Relaxed structures from a DFT study of interstitial O near the interface of GeO2 on Ge(001)

They can include metastable forms and reference structures, such as a clean host or a free molecule. Learned potentials proposed many of the starting structures, and made any amorphous part.

A periodic cell (Ge124H6O64, charge -2), relaxed in r2SCAN:
194
Lattice="11.3532 0 0 0 11.3532 0 0.4811 -0.3806 28.5721" pbc="T T T"
H 4.341 9.27 0.048
O 5.004 4.831 0.094
O 5.786 0.569 0.576
O 3.174 2.82 0.797
O 8.576 8.238 0.756
H 11.123 5.412 0.985
Ge 7.218 1.37 1.305
Ge 2.034 7.437 1.298
Ge 9.767 9.468 1.313
Ge 1.97 1.656 1.427
Ge 4.283 4.026 1.508
Ge 10.171 4.348 1.528
Ge 3.865 9.166 1.481
Ge 7.462 7.115 1.645
Ge 8.609 11.191 2.639
Ge 0.186 2.747 2.744
Ge 0.193 8.389 2.668
Ge 3.037 11.176 2.687
Ge 5.922 2.79 2.822
Ge 2.944 5.626 2.753
Ge 5.734 8.336 2.846
Ge 8.741 5.6 3.017
Ge 10.1 1.247 4.077
Ge 4.465 1.264 4.128
Ge 7.197 9.835 4.144
Ge 1.548 4.19 4.193
Ge 1.52 9.883 4.155
Ge 7.25 4.189 4.311
Ge 4.406 6.893 4.288
Ge 10.211 7.041 4.273
Ge 8.73 2.701 5.544
Ge 3.051 2.759 5.537
Ge 2.966 8.418 5.583
Ge 8.71 8.488 5.578
Ge 5.833 11.235 5.585
Ge 11.438 11.213 5.622
Ge 0.202 5.579 5.695
Ge 5.778 5.503 5.756
Ge 1.587 1.33 6.924
Ge 7.287 1.291 6.91
Ge 10.1 4.125 7.044
Ge 7.272 7.037 6.97
Ge 4.413 9.827 7.016
Ge 1.614 7.003 7.09
Ge 9.974 9.917 7.145
Ge 4.469 3.983 7.172
Ge 2.978 -0.082 8.39
Ge 0.247 2.742 8.425
Ge 8.692 5.642 8.394
Ge 5.853 8.411 8.44
Ge 11.491 8.434 8.42
Ge 3.042 5.546 8.453
Ge 6.087 2.541 8.633
Ge 8.522 0.118 8.656
O 7.446 1.49 9.715
Ge 7.257 4.33 9.843
Ge 1.61 9.814 9.818
Ge 4.383 1.282 9.865
Ge 10.278 1.31 9.891
Ge 1.594 4.177 9.897
Ge 4.429 7.002 9.87
Ge 10.117 6.99 9.865
Ge 7.226 9.812 9.918
Ge 8.493 2.58 10.999
Ge 0.281 -0.138 11.294
Ge 5.756 -0.135 11.32
Ge 3.017 2.724 11.298
Ge 11.452 5.52 11.314
Ge 5.841 5.627 11.317
Ge 3.011 8.427 11.268
Ge 8.672 8.384 11.293
Ge 7.162 1.382 12.637
Ge 9.981 4.04 12.649
Ge 1.564 6.991 12.622
Ge 4.436 4.16 12.731
Ge 10.135 9.827 12.666
Ge 1.653 1.271 12.756
Ge 7.253 6.992 12.765
Ge 4.372 9.819 12.789
Ge 8.639 -0.023 13.902
Ge 11.554 2.717 14.054
Ge 2.963 5.605 14.075
Ge 8.711 5.577 14.136
Ge 11.576 8.387 14.119
Ge 5.846 2.74 14.187
Ge 5.785 8.38 14.176
Ge 3.006 -0.12 14.302
Ge 7.332 9.868 15.33
Ge 10.096 1.254 15.372
Ge 1.632 4.114 15.483
Ge 7.277 4.189 15.578
Ge 4.277 7.004 15.625
Ge 10.172 6.959 15.558
Ge 4.52 1.272 15.687
Ge 1.551 9.772 15.731
Ge 9.174 8.938 16.587
Ge 10.889 10.765 16.731
Ge 8.969 2.889 16.777
Ge 6.049 -0.212 16.916
Ge 3.333 3.05 16.932
Ge 11.364 5.268 16.878
Ge 5.644 5.452 16.9
Ge 2.955 8.392 17.274
O 10.126 4.086 17.352
O 4.502 4.25 17.572
H 6.914 0.613 17.866
H 0.6 5.652 18.219
O 6.39 6.431 18.205
O 8.409 8.826 18.209
O 8.486 2.155 18.337
O 10.806 0.159 18.366
O 2.505 2.492 18.41
Ge 4.711 9.718 18.371
O 2.119 7.444 18.617
O 3.95 11.075 19.243
O 10.69 7.501 19.386
O 6.737 3.889 19.564
Ge 9.203 8.404 19.698
O 5.504 8.749 19.655
O 1.115 9.753 19.737
Ge 8.252 3.015 19.82
Ge 6.363 7.23 19.758
Ge 0.977 8.013 19.821
Ge 11.073 10.799 19.922
Ge 2.608 2.967 20.078
O 9.618 4.024 20.211
O 3.842 4.174 20.339
O 1.127 3.767 20.518
O 7.961 7.475 20.484
O 9.718 9.855 20.547
Ge 5.513 4.411 20.722
Ge 3.97 0.221 20.897
O 11.484 0.753 20.971
O 5.656 6.136 20.955
O 2.867 1.556 21.075
O 8.046 1.901 21.154
O 5.598 0.693 21.336
Ge 10.95 3.904 21.329
O 1.275 7.582 21.495
O 3.501 10.224 21.892
Ge 6.577 1.911 22.106
O 10.884 5.438 22.116
O 5.897 3.526 22.189
O 10.671 2.756 22.612
O 5.697 8.418 22.578
Ge 11.23 1.106 22.659
Ge 0.441 6.738 22.791
Ge 4.426 9.497 23.173
O 10.058 -0.007 23.258
O 3.398 2.864 23.582
O 10.466 7.58 23.62
O 1.29 0.989 23.684
O 6.987 1.522 23.741
O 7.723 6.432 23.7
Ge 6.131 7.182 23.771
O 1.72 6.248 23.888
H 3.923 3.57 23.979
O 4.688 6.143 23.956
O 3.235 8.622 24.104
O 5.026 10.828 24.139
Ge 6.562 0.097 24.648
Ge 2.111 2.248 24.583
Ge 9.257 6.74 24.607
Ge 3.2 6.934 24.555
O 7.926 10.353 24.616
Ge 9.522 -0.279 24.907
O 0.997 3.553 24.881
O 10.056 5.258 25.093
O 6.043 8.241 25.177
O 10.474 9.782 25.563
H 9.491 0.974 25.757
O 2.845 1.526 25.993
Ge 11.244 4.319 25.981
O 8.748 7.64 26.031
O 6.419 0.676 26.291
O 3.111 6.691 26.282
O 1.697 10.225 26.431
Ge 7.103 8.012 26.538
O 10.379 3.013 26.775
O 0.498 7.736 26.846
Ge 11.547 9.45 26.878
Ge 2.664 0.167 27.065
O 0.868 5.117 27.199
O 6.402 6.597 27.266
Ge 1.756 6.637 27.436
O 4.198 10.76 27.435
O 6.926 9.464 27.494
O 8.113 4.345 27.625
Ge 5.936 10.935 27.559
Ge 9.351 3.223 28.204
Ge 6.956 5.405 28.44
O 10.848 9.906 28.414
O 1.776 0.681 28.473
O 8.592 1.646 28.479

A periodic cell (Ge124H6O64, charge -2), relaxed in r2SCAN:
194
Lattice="11.3532 0 0 0 11.3532 0 0.4811 -0.3806 28.5721" pbc="T T T"
H 4.342 9.279 0.046
O 5.014 4.811 0.086
O 5.791 0.563 0.574
O 3.162 2.821 0.802
O 8.575 8.227 0.765
H 11.143 5.41 0.993
Ge 7.216 1.366 1.306
Ge 2.033 7.437 1.288
Ge 9.761 9.467 1.307
Ge 1.973 1.646 1.441
Ge 4.284 4.02 1.501
Ge 10.183 4.349 1.527
Ge 3.865 9.169 1.478
Ge 7.454 7.111 1.653
Ge 8.608 11.188 2.641
Ge 2.952 5.627 2.739
Ge 0.192 8.392 2.655
Ge 3.055 11.175 2.704
Ge 0.18 2.741 2.752
Ge 5.917 2.783 2.823
Ge 5.733 8.35 2.849
Ge 8.744 5.592 3.014
Ge 10.074 1.255 4.091
Ge 1.524 9.875 4.147
Ge 4.493 1.252 4.155
Ge 1.554 4.194 4.18
Ge 7.188 9.855 4.156
Ge 7.263 4.166 4.306
Ge 4.396 6.905 4.276
Ge 10.214 7.038 4.262
Ge 3.013 2.719 5.522
Ge 8.711 2.689 5.596
Ge 2.959 8.42 5.586
Ge 8.677 8.459 5.559
Ge 0.117 11.247 5.598
Ge 5.855 11.241 5.65
Ge 5.821 5.54 5.706
Ge 0.208 5.577 5.675
Ge 1.565 1.338 6.976
Ge 7.3 1.285 7.04
Ge 4.377 4.107 7.044
Ge 10.13 4.122 7.026
Ge 7.264 7.044 7.004
Ge 4.41 9.812 7.024
Ge 10.059 9.841 7.047
Ge 1.605 6.994 7.076
Ge 2.978 -0.096 8.397
Ge 5.832 2.691 8.401
Ge 8.688 5.59 8.361
Ge 8.721 -0.069 8.506
Ge 0.148 2.683 8.476
Ge 3.042 5.596 8.488
Ge 0.143 8.406 8.455
Ge 5.802 8.379 8.472
Ge 7.247 4.177 9.712
Ge 4.402 1.301 9.845
Ge 1.596 4.135 9.845
Ge 1.589 9.837 9.847
Ge 7.242 9.84 9.842
Ge 10.067 6.967 9.873
Ge 10.017 1.411 9.999
Ge 4.525 6.888 9.985
Ge 11.533 -0.095 11.239
Ge 3.043 8.423 11.229
Ge 5.778 -0.138 11.268
Ge 3.018 2.728 11.296
Ge 0.202 5.572 11.26
Ge 8.673 8.451 11.278
Ge 8.502 3.042 11.462
Ge 6.076 5.399 11.476
Ge 7.172 1.353 12.592
O 7.443 4.333 12.561
Ge 1.601 7.037 12.634
Ge 1.641 1.238 12.698
Ge 7.218 7.14 12.744
Ge 10.169 9.817 12.674
Ge 4.411 4.136 12.758
Ge 10.263 4.154 12.763
Ge 4.356 9.848 12.758
Ge 8.649 -0.037 13.87
Ge 8.476 5.408 13.918
Ge 0.31 2.679 14.106
Ge 2.967 5.611 14.076
Ge 11.53 8.325 14.146
Ge 5.827 2.684 14.178
Ge 5.776 8.471 14.185
Ge 2.974 -0.127 14.276
Ge 10.088 1.263 15.347
Ge 7.349 9.915 15.362
Ge 1.641 4.162 15.526
Ge 10.02 6.875 15.476
Ge 7.245 4.129 15.608
Ge 4.298 7.018 15.611
Ge 4.483 1.256 15.676
Ge 1.532 9.746 15.695
Ge 9.191 8.909 16.572
Ge 10.884 10.764 16.703
Ge 8.983 2.889 16.789
Ge 6.022 -0.189 16.93
Ge 3.327 3.051 16.934
Ge 11.321 5.321 16.869
Ge 5.647 5.446 16.905
Ge 2.949 8.392 17.257
O 10.176 4.043 17.363
O 4.478 4.267 17.574
H 6.834 0.672 17.894
H 0.589 5.661 18.211
O 6.389 6.418 18.219
O 8.411 8.826 18.196
O 10.847 0.167 18.339
O 8.516 2.13 18.345
O 2.513 2.484 18.419
Ge 4.701 9.713 18.37
O 2.118 7.445 18.607
O 3.938 11.066 19.25
O 10.683 7.5 19.404
O 6.736 3.861 19.561
Ge 9.199 8.418 19.687
O 5.48 8.736 19.659
O 1.12 9.748 19.746
Ge 8.259 2.998 19.819
Ge 6.362 7.231 19.763
Ge 0.976 8.007 19.813
Ge 11.083 10.805 19.897
Ge 2.613 2.972 20.081
O 9.611 4.023 20.221
O 3.846 4.18 20.348
O 1.135 3.773 20.533
O 7.956 7.501 20.488
O 9.716 9.879 20.52
Ge 5.523 4.404 20.72
Ge 3.967 0.22 20.899
O 11.495 0.755 20.956
O 5.682 6.125 20.969
O 2.878 1.565 21.084
O 8.051 1.886 21.156
O 5.6 0.673 21.349
Ge 10.95 3.897 21.33
O 1.283 7.562 21.485
O 3.49 10.233 21.907
Ge 6.58 1.9 22.102
O 10.878 5.422 22.138
O 5.9 3.514 22.187
Ge 11.233 1.095 22.643
O 10.673 2.744 22.61
O 5.69 8.419 22.576
Ge 0.441 6.732 22.782
O 10.061 -0.024 23.238
Ge 4.422 9.5 23.176
O 3.408 2.836 23.602
O 10.467 7.576 23.617
O 1.281 0.976 23.689
O 6.994 1.515 23.739
O 7.72 6.427 23.698
Ge 6.126 7.176 23.762
O 1.712 6.251 23.895
H 3.915 3.559 23.99
O 4.683 6.14 23.956
O 3.233 8.623 24.109
O 5.027 10.818 24.157
Ge 6.567 0.092 24.645
Ge 2.102 2.234 24.585
Ge 9.255 6.736 24.598
Ge 3.196 6.934 24.552
O 7.93 10.345 24.617
Ge 9.529 -0.285 24.889
O 0.999 3.552 24.875
O 10.047 5.254 25.101
O 6.04 8.23 25.173
O 10.485 9.779 25.55
H 9.504 0.97 25.735
O 2.81 1.522 26.015
Ge 11.245 4.316 25.974
O 8.749 7.637 26.025
O 6.43 0.672 26.29
O 3.106 6.697 26.282
Ge 7.103 8.007 26.53
O 1.703 10.199 26.453
O 10.385 3.008 26.776
O 0.479 7.727 26.868
Ge 11.538 9.443 26.877
Ge 2.66 0.154 27.075
O 0.869 5.109 27.198
O 6.403 6.595 27.269
Ge 1.751 6.631 27.43
O 4.203 10.763 27.438
O 6.922 9.455 27.494
O 8.128 4.353 27.634
Ge 5.942 10.931 27.553
Ge 9.361 3.223 28.205
Ge 6.957 5.402 28.439
O 10.819 9.908 28.403
O 1.781 0.647 28.499
O 8.596 1.65 28.489

A periodic cell (Ge124H6O64, charge -2), relaxed in r2SCAN:
194
Lattice="11.3532 0 0 0 11.3532 0 0.4811 -0.3806 28.5721" pbc="T T T"
H 4.309 9.289 0.033
O 5 4.821 0.089
O 5.776 0.569 0.573
O 3.164 2.816 0.796
O 8.576 8.22 0.762
H 11.122 5.417 0.985
Ge 7.208 1.364 1.305
Ge 2.026 7.437 1.296
Ge 9.756 9.463 1.312
Ge 1.969 1.65 1.44
Ge 4.275 4.022 1.503
Ge 10.165 4.356 1.527
Ge 3.851 9.176 1.471
Ge 7.452 7.108 1.653
Ge 8.598 11.184 2.642
Ge 0.171 2.745 2.738
Ge 2.938 5.624 2.747
Ge 0.185 8.391 2.666
Ge 3.041 11.175 2.709
Ge 5.913 2.785 2.818
Ge 5.727 8.356 2.828
Ge 8.738 5.596 3.03
Ge 10.078 1.253 4.075
Ge 4.489 1.251 4.15
Ge 1.527 4.194 4.183
Ge 7.182 9.841 4.156
Ge 1.517 9.872 4.161
Ge 7.254 4.16 4.311
Ge 4.393 6.921 4.261
Ge 10.213 7.042 4.284
Ge 2.987 2.709 5.504
Ge 8.734 2.691 5.581
Ge 2.967 8.426 5.596
Ge 8.664 8.449 5.583
Ge 5.842 11.222 5.641
Ge 0.112 11.257 5.601
Ge 0.186 5.567 5.704
Ge 5.818 5.569 5.687
Ge 1.604 1.292 6.987
Ge 7.304 1.283 6.992
Ge 4.363 4.121 6.984
Ge 7.301 6.986 7.035
Ge 10.06 4.156 7.067
Ge 1.602 7 7.082
Ge 10.061 9.843 7.058
Ge 4.369 9.854 7.054
Ge 5.837 2.717 8.285
Ge 0.187 2.721 8.398
Ge 5.841 8.407 8.403
Ge 8.667 -0.094 8.511
Ge 3.086 0.024 8.512
Ge 8.548 5.468 8.525
Ge 3.013 5.551 8.485
Ge 0.143 8.405 8.47
Ge 10.047 6.938 9.824
Ge 1.623 9.856 9.791
Ge 10.179 1.306 9.879
Ge 1.555 4.126 9.886
Ge 4.454 7.002 9.874
Ge 7.246 9.774 9.892
Ge 7.055 3.926 10.034
Ge 4.651 1.511 10.051
O 5.953 2.619 11.104
Ge 2.994 8.425 11.244
Ge 2.978 2.743 11.331
Ge 8.826 2.777 11.275
Ge 5.821 5.587 11.322
Ge 11.497 5.58 11.266
Ge 8.7 8.376 11.296
Ge 5.781 11.106 11.319
Ge 0.211 11.183 11.272
Ge 7.06 1.529 12.408
Ge 1.585 7 12.633
Ge 1.611 1.245 12.717
Ge 7.241 6.983 12.727
Ge 10.105 9.832 12.709
Ge 4.399 4.176 12.76
Ge 10.164 4.167 12.762
Ge 4.368 9.762 12.788
Ge 8.562 0.035 13.803
Ge 11.584 2.67 14.117
Ge 2.95 5.617 14.105
Ge 11.575 8.38 14.108
Ge 5.834 2.734 14.166
Ge 8.678 5.588 14.152
Ge 5.797 8.355 14.189
Ge 2.999 -0.127 14.266
Ge 10.04 1.22 15.348
Ge 7.343 9.887 15.29
Ge 1.625 4.128 15.513
Ge 7.258 4.16 15.58
Ge 4.263 7.014 15.643
Ge 10.173 6.96 15.557
Ge 4.516 1.263 15.664
Ge 1.548 9.768 15.715
Ge 9.163 8.945 16.568
Ge 10.885 10.765 16.715
Ge 8.957 2.868 16.776
Ge 3.334 3.037 16.927
Ge 11.338 5.26 16.897
Ge 5.637 5.449 16.897
Ge 6.042 11.127 16.89
Ge 2.95 8.406 17.283
O 10.091 4.085 17.356
O 4.51 4.229 17.564
H 6.896 0.616 17.837
H 0.565 5.647 18.24
O 6.39 6.413 18.211
O 8.407 8.815 18.195
O 8.48 2.139 18.341
O 10.822 0.156 18.355
O 2.509 2.484 18.412
Ge 4.71 9.724 18.371
O 2.111 7.44 18.612
O 3.965 11.088 19.247
O 10.686 7.5 19.389
O 6.743 3.887 19.57
Ge 9.2 8.408 19.687
O 5.501 8.746 19.652
O 1.12 9.748 19.743
Ge 8.257 3.01 19.82
Ge 6.363 7.229 19.755
Ge 0.974 8.008 19.821
Ge 11.078 10.798 19.911
Ge 2.615 2.969 20.076
O 9.628 4.013 20.206
O 3.848 4.178 20.333
O 1.137 3.772 20.524
O 7.96 7.482 20.481
O 9.715 9.863 20.531
Ge 5.519 4.413 20.724
Ge 3.977 0.227 20.902
O 11.494 0.749 20.965
O 5.663 6.138 20.96
O 2.878 1.565 21.082
O 8.051 1.905 21.163
Ge 10.955 3.896 21.329
O 5.605 0.688 21.354
O 1.273 7.572 21.494
O 3.5 10.231 21.896
Ge 6.581 1.915 22.111
O 10.882 5.426 22.127
O 5.894 3.526 22.192
O 10.677 2.747 22.611
O 5.693 8.422 22.581
Ge 11.234 1.097 22.653
Ge 0.436 6.733 22.791
O 10.061 -0.019 23.247
Ge 4.423 9.503 23.176
O 3.404 2.847 23.604
O 10.46 7.575 23.62
O 1.287 0.979 23.69
O 6.992 1.527 23.747
O 7.716 6.43 23.703
Ge 6.124 7.182 23.771
O 1.712 6.252 23.896
H 3.916 3.563 23.999
O 4.681 6.146 23.96
O 3.231 8.628 24.107
O 5.025 10.829 24.148
Ge 6.564 0.099 24.647
Ge 2.101 2.24 24.59
Ge 9.251 6.736 24.607
Ge 3.194 6.94 24.557
O 7.925 10.351 24.612
Ge 9.523 -0.283 24.897
O 0.989 3.55 24.877
O 10.047 5.254 25.099
O 6.039 8.238 25.18
O 10.474 9.779 25.558
H 9.496 0.972 25.744
O 2.81 1.527 26.017
Ge 11.24 4.316 25.981
O 8.744 7.636 26.032
O 6.428 0.676 26.291
O 3.102 6.702 26.286
O 1.693 10.205 26.445
Ge 7.099 8.01 26.54
O 10.378 3.011 26.782
O 0.477 7.728 26.86
Ge 11.534 9.443 26.88
Ge 2.657 0.153 27.073
O 0.869 5.11 27.197
O 6.396 6.599 27.275
Ge 1.747 6.635 27.436
O 4.2 10.757 27.416
O 6.924 9.461 27.498
O 8.107 4.344 27.623
Ge 5.936 10.934 27.554
Ge 9.345 3.224 28.206
Ge 6.95 5.4 28.441
O 10.823 9.903 28.411
O 1.781 0.642 28.498
O 8.588 1.647 28.487

A periodic cell (Ge124H6O64), relaxed in r2SCAN:
194
Lattice="11.3532 0 0 0 11.3532 0 0.4811 -0.3806 28.5721" pbc="T T T"
H 4.335 9.29 0.045
O 5 4.83 0.098
O 5.77 0.581 0.58
O 3.141 2.838 0.814
O 8.559 8.243 0.784
H 11.119 5.434 1.008
Ge 7.19 1.401 1.289
Ge 2.011 7.455 1.27
Ge 9.745 9.488 1.3
Ge 1.952 1.659 1.436
Ge 4.259 4.042 1.503
Ge 10.151 4.368 1.515
Ge 3.845 9.182 1.471
Ge 7.432 7.127 1.654
Ge 0.178 8.409 2.646
Ge 8.593 11.232 2.611
Ge 0.15 2.759 2.736
Ge 2.915 5.651 2.727
Ge 3.04 11.188 2.7
Ge 5.893 2.804 2.824
Ge 5.715 8.376 2.845
Ge 8.722 5.607 3.019
Ge 10.053 1.275 4.085
Ge 1.506 9.889 4.143
Ge 7.169 9.918 4.119
Ge 4.474 1.266 4.155
Ge 1.513 4.211 4.165
Ge 7.239 4.181 4.311
Ge 4.369 6.922 4.255
Ge 10.204 7.055 4.255
Ge 2.971 2.732 5.493
Ge 8.673 8.534 5.49
Ge 8.69 2.703 5.598
Ge 2.942 8.429 5.575
Ge 0.099 11.266 5.589
Ge 0.176 5.579 5.686
Ge 5.784 5.566 5.69
Ge 5.852 11.274 5.661
Ge 7.234 7.147 6.889
Ge 1.537 1.358 6.972
Ge 4.33 4.111 7.01
Ge 10.058 4.152 7.047
Ge 4.381 9.842 7.006
Ge 10.052 9.856 7.041
Ge 7.285 1.327 7.075
Ge 1.588 7.004 7.067
Ge 8.614 5.734 8.263
Ge 2.956 -0.084 8.389
Ge 5.757 2.717 8.401
Ge 5.821 8.438 8.426
Ge 11.478 8.397 8.45
Ge 8.683 -0.095 8.519
Ge 11.493 2.732 8.472
Ge 2.989 5.561 8.479
Ge 7.073 4.398 9.574
Ge 4.38 1.289 9.846
Ge 1.645 9.763 9.819
Ge 10.266 1.161 9.932
Ge 1.573 4.125 9.901
Ge 4.465 6.964 9.874
Ge 10.043 6.955 9.85
Ge 7.241 9.817 9.895
O 8.538 3.549 10.111
Ge 5.773 -0.134 11.278
Ge 3.016 2.702 11.313
Ge 5.845 5.548 11.326
Ge 11.472 5.531 11.285
Ge 3.047 8.39 11.266
Ge 8.67 8.381 11.299
Ge 0.311 11.106 11.314
Ge 8.994 2.526 11.481
Ge 7.185 1.361 12.602
Ge 1.581 6.978 12.636
Ge 7.274 6.946 12.739
Ge 10.149 9.771 12.701
Ge 1.667 1.221 12.751
Ge 4.424 4.13 12.751
Ge 4.405 9.801 12.778
Ge 10.21 4.122 12.867
Ge 8.637 -0.071 13.902
Ge 2.972 5.585 14.097
Ge 0.306 2.645 14.178
Ge 5.863 2.715 14.169
Ge 8.713 5.574 14.189
Ge 5.812 8.337 14.163
Ge 0.246 8.353 14.151
Ge 3.033 -0.147 14.301
Ge 7.345 9.822 15.337
Ge 10.082 1.21 15.386
Ge 1.693 4.105 15.557
Ge 7.285 4.151 15.588
Ge 10.21 6.93 15.6
Ge 4.29 6.994 15.632
Ge 4.557 1.242 15.682
Ge 1.577 9.751 15.744
Ge 9.192 8.91 16.602
Ge 10.905 10.735 16.745
Ge 8.967 2.847 16.795
Ge 11.384 5.231 16.933
Ge 5.67 5.445 16.907
Ge 6.067 11.102 16.919
Ge 3.394 3.021 16.96
O 10.143 4.036 17.329
Ge 2.973 8.38 17.297
O 4.555 4.227 17.582
H 6.957 0.582 17.837
O 6.411 6.447 18.184
O 8.424 8.812 18.212
O 8.469 2.137 18.347
H 0.588 5.597 18.288
O 10.807 0.142 18.363
O 2.562 2.446 18.415
Ge 4.726 9.71 18.398
O 2.117 7.415 18.599
O 3.974 11.078 19.243
O 10.702 7.484 19.358
O 6.752 3.902 19.566
Ge 9.22 8.383 19.704
O 5.532 8.741 19.659
O 1.127 9.734 19.686
Ge 8.257 3.015 19.833
Ge 6.38 7.215 19.762
Ge 0.984 7.996 19.817
Ge 11.091 10.781 19.923
Ge 2.622 2.951 20.085
O 9.641 4.01 20.18
O 3.848 4.166 20.325
O 1.127 3.751 20.461
O 7.979 7.448 20.481
O 9.741 9.832 20.548
Ge 5.517 4.403 20.725
Ge 3.984 0.219 20.907
O 5.649 6.131 20.94
O 11.509 0.728 20.971
O 2.872 1.545 21.085
O 8.056 1.908 21.168
O 5.613 0.697 21.327
Ge 10.967 3.897 21.31
O 1.271 7.591 21.494
O 3.51 10.212 21.879
Ge 6.583 1.91 22.116
O 10.902 5.436 22.085
O 5.896 3.523 22.191
O 10.696 2.753 22.593
O 5.692 8.41 22.578
Ge 11.231 1.095 22.656
Ge 0.434 6.737 22.789
O 10.036 0 23.241
Ge 4.425 9.494 23.174
O 3.398 2.833 23.595
O 10.451 7.574 23.607
O 1.275 0.971 23.702
O 6.991 1.522 23.749
O 7.712 6.43 23.71
Ge 6.121 7.181 23.78
O 1.706 6.255 23.895
H 3.925 3.536 23.994
O 4.679 6.144 23.969
O 3.227 8.628 24.104
O 5.019 10.832 24.133
Ge 6.555 0.097 24.649
Ge 2.099 2.234 24.59
Ge 9.246 6.743 24.607
Ge 3.191 6.941 24.553
O 7.917 10.351 24.631
Ge 9.515 -0.274 24.895
O 0.995 3.552 24.879
O 10.055 5.264 25.09
O 6.032 8.251 25.179
O 10.477 9.785 25.54
H 9.495 0.975 25.749
O 2.807 1.524 26.022
Ge 11.241 4.322 25.97
O 8.738 7.639 26.039
O 6.401 0.685 26.29
O 3.09 6.715 26.286
Ge 7.095 8.031 26.535
O 1.697 10.191 26.466
O 10.37 3.023 26.775
O 11.8 7.73 26.881
Ge 11.521 9.449 26.872
Ge 2.648 0.154 27.076
O 0.859 5.111 27.205
O 6.374 6.634 27.289
Ge 1.729 6.64 27.417
O 6.915 9.475 27.507
O 4.187 10.767 27.462
O 8.113 4.396 27.621
Ge 5.925 10.945 27.556
Ge 9.333 3.253 28.185
Ge 6.935 5.428 28.434
O 10.801 9.921 28.4
O 1.766 0.65 28.503
O 8.555 1.69 28.474
